According to PBEsol, NaHg3 [Pm-3m] (on the lattice of NaPb3) has a mean distance to the nearest neighbour of 3.430 Å and a mean distance from the Hg site to its 12 nearest neighbours of 3.430 Å. At the PBE level, an isolated sheet of InSe (in-plane strain: +1%, biaxial) shows a mean distance to the nearest neighbour of 2.685 Å, a height between the outermost atoms of 5.333 Å, a shortest distance from Se to its first shell of neighbours of 2.685 Å and a longest distance from Se to its first shell of neighbours of 2.685 Å. At the PBEsol level, D022 Ga3Ta (biaxially strained by +2% in the (001) plane, cell otherwise fixed) shows a mean distance to the nearest neighbour of 2.735 Å, a shortest distance from Ga to its first shell of neighbours of 2.735 Å and a longest distance from Ga to its first shell of neighbours of 2.902 Å. According to r2SCAN, Na3BN2 [P2_1/c, no. 14] (biaxially strained by +1.6% in the (100) plane, cell otherwise fixed) has a mean distance to the nearest neighbour of 1.904 Å, a shortest distance from N to its first shell of neighbours of 1.349 Å and a longest distance from N to its first shell of neighbours of 1.351 Å. At the r²SCAN+rVV10 level, MnBr2 [C2/m] (+1.6% biaxial strain in the (001) plane, other dimensions held) shows a mean distance to the nearest neighbour of 2.695 Å, a shortest distance from Br to its first shell of neighbours of 2.695 Å and a longest distance from Br to its first shell of neighbours of 2.702 Å. According to PBEsol, Zr2PbBaO6 [Pmm2, no. 25] (biaxially strained by -3% in the (001) plane, cell otherwise fixed) has a mean distance to the nearest neighbour of 2.138 Å, a shortest distance from Ba to its first shell of neighbours of 2.773 Å and a longest distance from Ba to its first shell of neighbours of 3.135 Å. At the r2SCAN level, ZnCdMg2O4 [Pm, no. 6] (+2.25% shear deformation between [001] and [010]) shows a mean distance to the nearest neighbour of 1.993 Å, a shortest distance from Zn to its first shell of neighbours of 1.941 Å and a longest distance from Zn to its first shell of neighbours of 1.992 Å. At the PBEsol level, Ag2CuIn [I-4m2] (on the lattice of Ag2CuAl) shows a mean distance to the nearest neighbour of 2.727 Å and a mean distance from the In site to its 12 nearest neighbours of 2.760 Å.